Computed values

| compound | system | method | remark | ΔE_ads (negative means binding) [eV] |
|---|---|---|---|---|
| Mo(CO)6 adsorbed on dehydrated a-SiO2 with strained, exposed Si sites and a free OH density of 1.4 nm⁻² | molecular adsorption, coverage 0.69 nm⁻² | CCSD(T)-corrected RPA+rSE//r2SCAN+rVV10 | not checked against measurements; the cluster correction is less sure than usual; one small patch, and a learned potential made the glass; the surface is metastable, as it has a lower form | -0.58 |
| Ti(NMe2)4 adsorbed on Si(100)-(2×1), with one OH and one H on each dimer, and every OH on the same side of the row | molecular adsorption, coverage 0.85 nm⁻² | RPBE-D3//r2SCAN+rVV10 | not checked against measurements | -0.85 |